DFT results

| crystal | space group | case | functional | remark | result |
|---|---|---|---|---|---|
| CaV2O5 | P21/m, no. 11 | Hf replacing Ca, on 1 of 4 sublattice sites | rMS-RPBEl | doubtful: it includes the strain energy of another functional's geometry | substitution energy 0.8 eV |
| ThCrS3 | Pnma, no. 62 | (100) surface plane, d_slab = 3.5 Å | r²SCAN | not the ground state | net moment 0.8 μB per atom |
| LaYRuPd | F-43m, no. 216 | - | GGA-PBEsol | - | density of states within about 0.4 eV of the Fermi level 0.543 states/eV per atom |
| FeCo6Ga5 | Cmmm, no. 65 | - | PET-OMat-S (machine-learned potential) | - | lowest optical phonon at the zone centre (negative if imaginary) 103.9 cm⁻¹ |
| Zr4ZnIn | C2/m, no. 12 | - | r²SCAN | - | shortest distance between two atoms 2.941 Å |
| BaSrMgAs2 | Cmc21, no. 36 | - | MS1 | - | mean electron mass 0.36 electron masses |
| TiVO4 | Pmc21, no. 26 | - | BEEF-vdW | - | density of states within about 0.4 eV of the Fermi level 0.149 states/eV per atom; spin polarisation near the Fermi level 89.45 %; largest spin moment on one atom 0.978 μB |
| In2AlN3 | R3, no. 146 | - | DD-RSH-CAM | - | theoretical widest gap near the Fermi level 1.929 eV; theoretical gap between filled and empty levels 1.929 eV |